Simulation summary

Task: estimate the r2SCAN result for the (100) surface of Mg4ZnO5 (space group C2/m) (17.2 Å film).
Answer: E_surf 3.35 J/m2

Q: What does PBEsol give for the (100) CoNi2Si6 surface (space group I4/mmm) (3.8 Å thick film) (remark: doubtful: it includes the strain energy of another functional's geometry)?
A: The E_surf is 1.80 J/m2.

Task: estimate the PET-OMAD-S (machine-learned potential) result for the (100) CoNiSi4 surface (space group C2/m) (6.2 Å thick film).
Answer: E_surf 1.50 J/m2

Task: estimate the PBEsol result for the (110) Li surface (space group Fm-3m) (10.7 Å thick film).
Answer: E_surf 0.55 J/m2

Q: What does PBEsol give for the (110) ordered Sn0.75Si0.25 surface (space group I-42d) (11.2 Å thick film)?
A: The E_surf is 0.50 J/m2.

Task: estimate the MACE-MPA-0 (machine-learned potential) result for the (10-10) Cd3SSe2 surface (space group P-3m1) (6.8 Å thick film).
Answer: E_surf 0.43 J/m2

Task: estimate the SevenNet-0 (machine-learned potential) result for the (010) surface of W2GeSi3 (space group Cmmm) (11.9 Å film).
Answer: E_surf 0.79 J/m2

Q: What does PET-MAD-S 1.6 (machine-learned potential) give for the (10-10) Zr3CN2 surface (space group P-3m1) (5.6 Å thick film)?
A: The E_surf is 2.85 J/m2.

Q: What does PBE give for the (11-20) Cs2AgGaCl6 surface (space group P-3m1) (7.4 Å thick film)?
A: The E_surf is 0.10 J/m2.

Task: estimate the vdW-DF-cx result for the (101) Zr2Si surface (space group I4/mcm) (4.1 Å thick film) (remark: doubtful: it includes the strain energy of another functional's geometry).
Answer: E_surf 2.36 J/m2

Task: estimate the LDA result for the (111) NiSi2 surface (space group Fm-3m) (9.3 Å thick film).
Answer: E_surf 1.27 J/m2

Q: What does WC give for the (0001) A-type La2O3 surface (18.1 Å thick film) (remark: doubtful: it includes the strain energy of another functional's geometry)?
A: The E_surf is 0.86 J/m2.